Calculated properties

Q: What does r2SCAN meta-GGA give for MnZr2Si2 [P4/mbm]?
A: The mean Bader charge (Zr) is 1.38 e, the mean Bader charge (Mn) is 0.08 e and the mean Bader charge (Si) is -1.42 e.

Q: What does r2SCAN meta-GGA give for SnSc6Ge2Te3 [C2/m]?
A: The mean Bader charge (Sc) is 1.58 e, the mean Bader charge (Sn) is -1.68 e, the mean Bader charge (Ge) is -1.93 e and the mean Bader charge (Te) is -1.32 e.

Task: estimate the r2SCAN meta-GGA result for BaGa2GeO6 [C2/c].
Answer: mean Bader charge (Ba) 1.65 e, mean Bader charge (Ga) 1.96 e, mean Bader charge (Ge) 2.48 e and mean Bader charge (O) -1.34 e

Q: What does r2SCAN meta-GGA give for Pt2PdSc3 [P-3m1]?
A: The mean Bader charge (Sc) is 1.66 e, the mean Bader charge (Pd) is -1.24 e and the mean Bader charge (Pt) is -1.87 e.